{"formula": "Fe5CoNi4", "sg": "P4/m", "case": "(110) surface, 7.9 Å film", "xc": "hybrid DFT (HSE06)", "remark": "doubtful: it includes the strain energy of another functional's geometry", "surface energy γ [J m-2]": 2.3}
{"formula": "Al3CuLa", "sg": "Fmm2", "xc": "DFT-PBEsol", "compression modulus [GPa]": 88}
{"formula": "CdMgO4Zn2", "sg": "I-4m2", "case": "(100) face, 8.8 Å slab", "xc": "DFT (r2SCAN)", "electron affinity [eV]": 3.5}
{"formula": "Na2SSe3TiZn", "sg": "Cm", "xc": "DFT (r2SCAN)", "volume [Å3/atom]": 24}
{"formula": "Sc4SnC2Se", "sg": "P-6m2", "case": "(11-20) surface, 8.5 Å film", "xc": "DFT (r2SCAN)", "electron affinity [eV]": 3.5}
{"formula": "BaNiO5Y2", "sg": "Immm", "case": "(100) face, 3.7 Å slab", "xc": "PBEsol+DMFT", "remark": "not the ground state", "max. long-lived d moment (PM state) [μB]": 1.879, "largest instantaneous d-electron local moment [μB]": 1.918}
{"formula": "I2Mg2Se", "case": "V(Se)^{0} defect in a sheet, supercell of 35 atoms", "xc": "TASK", "electron affinity [eV]": 2.3}
{"formula": "BaCsH6Ir", "sg": "F-43m", "case": "(110) face, 8.8 Å slab", "xc": "WC", "remark": "doubtful: it includes the strain energy of another functional's geometry", "surface energy γ [J m-2]": 0.3}
{"formula": "Sc2GeN", "sg": "P63/mmc", "xc": "PET-OMat-S (machine-learned potential)", "lowest zone-centre optic mode frequency (negative when imaginary) [cm⁻¹]": 84.74}
{"formula": "Ag3HfS4", "sg": "P-43m", "case": "V(Hf)^{0} defect, 32-atom cell, chemical potentials of the pure elements", "xc": "hybrid DFT (HSE06)", "remark": "doubtful: it includes the strain energy of another functional's geometry", "formation energy [eV]": 9.3}
{"formula": "MnP-type PtSi", "case": "Li(Pt) defect, 1/16 substitution", "xc": "DFT-PBEsol", "substitution energy [eV]": 1.0}
{"formula": "B3CaN5PSr4", "sg": "Pm", "case": "intermediate pair", "xc": "DFT (r2SCAN)", "shortest P···P pair distance d_min [Å]": 4.036}
{"formula": "pyrochlore Bi2O7Pt2", "case": "Cr(Pt) defect, 1/8 substitution", "xc": "DFT (r2SCAN)", "substitution energy [eV]": -4.3}
{"formula": "Cu5In", "sg": "Cmmm", "case": "Ni substituting for Cu (site 1 of 3), 1 in 30", "xc": "DFT (r2SCAN)", "lattice constant a [Å]": 3.756, "cell parameter along the b axis [Å]": 10.88, "lattice parameter c [Å]": 3.812, "mean dopant–neighbour distance over the 12 closest atoms [Å]": 2.664, "change in average atomic volume [%]": -0.326}
{"formula": "Al2O9SnSr3", "sg": "P-3m1", "xc": "HLE17", "electronic DOS in a window of about ±0.4 eV centered on the Fermi energy [states/eV per atom]": 0.583}
{"formula": "In2SbTi5", "sg": "I4/mmm", "case": "Sb(In)^{0} defect, 32-atom cell, chemical potentials of the pure elements", "xc": "DFT (r2SCAN)", "formation energy [eV]": -0.2}
{"formula": "Zr6C5", "sg": "C2/m", "xc": "PET-MAD-S 1.6 (machine-learned potential)", "compression modulus [GPa]": 166}
{"formula": "PSb3Sn2Sr4", "sg": "Cm", "xc": "PET-OMat-S (machine-learned potential)", "volume [Å3/atom]": 34}
{"formula": "CuFe4Ni3", "sg": "Cmmm", "xc": "DFT-PBEsol", "electronic DOS in a window of about ±0.4 eV centered on the Fermi energy [states/eV per atom]": 0.805, "spin polarization ratio near the Fermi energy [%]": -38.18, "G_VRH [GPa]": 95.07, "Young's modulus (Voigt–Reuss–Hill average) [GPa]": 246.4, "frequency of the highest optical mode at Γ in the computed cell [cm⁻¹]": 297.9, "largest atomic spin magnetic moment [μB]": 2.577}
{"formula": "Cu2Ga3La", "sg": "P6/mmm", "case": "V(Cu)^{0} defect, supercell of 36 atoms", "xc": "DFT (r2SCAN)", "electronic DOS in a window of about ±0.4 eV centered on the Fermi energy [states/eV per atom]": 0.318}
{"formula": "Cd2HgSe2Te2Zn", "sg": "Cm", "xc": "MACE-MPA-0+D3(BJ) (machine-learned potential)", "G_VRH [GPa]": 12.27, "Young's modulus (Voigt–Reuss–Hill average) [GPa]": 33.54, "frequency of the highest optical mode at Γ in the computed cell [cm⁻¹]": 202.4, "mixing energy relative to CdZnSeTe and CdHgSeTe in the R3m structure [meV per atom]": -2.802, "Voigt-Reuss-Hill Poisson ratio ν_VRH": 0.367, "aggregate compressional wave velocity VP [km/s]": 3.080}
{"formula": "Y3TaO7", "sg": "P-1", "case": "Cl substituting for O (site 1 of 7), 1 in 28", "xc": "BEEF-vdW", "remark": "doubtful: it includes the strain energy of another functional's geometry", "substitution energy [eV]": 3.6}
{"formula": "Hf3InTi2", "sg": "Cmmm", "xc": "hybrid DFT (HSE06)", "remark": "doubtful: it includes the strain energy of another functional's geometry", "ΔHf [eV per atom]": -0.1}
{"formula": "NbW", "sg": "Cmmm", "case": "(010) face, 6.8 Å slab", "xc": "rMS-RPBEl", "electronic DOS in a window of about ±0.2 eV centered on the Fermi energy [states/eV per atom]": 0.982}